Simulation summary

## Ba2BiI (P4/mmm)
HSE06 results
theoretical energy band gap: 0.00 eV

## Cd3ZnS3Te (P3m1), -2% uniaxial strain along [11-20]
CAM-B3LYP results
theoretical minimum vertical band gap: 3.025 eV

## BrINa2O8 (I-4m2)
LDA results
remark: doubtful: it includes the strain energy of another functional's geometry
heat of formation: -0.53 eV per atom

## YRh2B2C (I4/mmm), at 10 GPa
r2SCAN results
volume change: -4.181 %

## tin ditelluride (Fd-3m)
rSCAN results
volume per atom: 33.7 A^3/atom

## Pb2STe (R3m), +1% biaxial strain in the (0001) plane
r2SCAN results
lattice constant a: 4.467 Å
lattice parameter c: 85.58 Å
mass per unit volume: 7.736 g cm⁻³
mean distance to the closest neighbouring atom: 3.098 Å
shortest Te–X distance (X in the first shell): 3.237 Å
maximum distance from Te to its first-shell neighbors: 3.246 Å

## FeIr3 (Cmcm)
PET-OMat-S (machine-learned potential) results
volume per atom: 13.9 A^3/atom

## Cd3Mg4SSe6 (Cm)
PBEsol results
volume per atom: 26.5 A^3/atom

## TaTiW2 (Fm-3m)
PBEsol results
density of states within about 0.2 eV of the Fermi energy: 1.133 states/eV per atom
Fermi-surface average of v_F: 5.518 10⁵ m/s
shear modulus (VRH average): 71.78 GPa
aggregate Young's modulus Y (VRH): 195.4 GPa
second-order elastic constant C11: 329.0 GPa
second-order elastic constant C12: 187.1 GPa

## Ag6Mg5Pb (Immm)
WC results
density of states within about 0.4 eV of the Fermi energy: 0.278 states/eV per atom

## Ni3Ti2V (R-3m), -2% uniaxial strain along [1-100]
r2SCAN results
volume per atom: 12.8 A^3/atom

## AlBN2 (P-4m2)
PET-OMat-S (machine-learned potential) results
volume per atom: 8.1 A^3/atom

## Ta5Ti3 (Im-3m)
PBEsol results
remark: without LO-TO splitting
highest optical phonon frequency at Γ: 220 cm-1

## AgCu3Ge4Zr2 (C222)
r2SCAN results
mass per unit volume: 7.940 g cm⁻³
mean distance to the closest neighbouring atom: 2.523 Å
lattice constant a: 5.447 Å
unit cell dimension b: 10.89 Å
lattice parameter c: 5.437 Å
⟨d⟩ from the Ge site to its 5 NNs: 2.445 Å

## Co3Pt (P-6m2)
mBEEF results
total magnetic moment per atom: 1.43 Bohr magnetons per atom

## HgSe7Zn6 (R3m)
PBEsol results
remark: doubtful: the gap is so narrow that the bands may be inverted
effective mass of electrons: 0.06 m0

## CrMn2Se6 (C2/m)
LDA results
density of states within about 0.2 eV of the Fermi energy: 0.465 states/eV per atom
spin polarization around the Fermi energy: 21.05 %
largest atomic spin magnetic moment: 2.870 μB

## FHO (P212121)
HSE06+D3 results
theoretical energy band gap: 6.44 eV

## CsNa2P (Fm-3m)
HSE06 results
volume per atom: 27.2 A^3/atom

## HfSe7Sn4Te3 (P3m1)
rev-vdW-DF2 results
volume per atom: 27.8 A^3/atom

## Al7CoMoNb2 (Cm)
HSE06 results
density of states within about 0.4 eV of the Fermi energy: 0.271 states/eV per atom

## BNZr2 (Cmcm)
PET-OMat-S (machine-learned potential) results
shear modulus (VRH average): 124.0 GPa
aggregate Young's modulus Y (VRH): 307.1 GPa
ν (Hill average): 0.239
longitudinal sound speed in the polycrystalline material: 7.369 km s⁻¹
polycrystalline shear wave velocity: 4.318 km s⁻¹
θ_D from the mean sound velocity: 607.1 K

## GdAu2Si2 (P4/nmm)
BEEF-vdW results
total magnetic moment per atom: 1.38 Bohr magnetons per atom

## La2LuMg3N3O3 (C2/m)
r2SCAN results
heat of formation: -2.12 eV per atom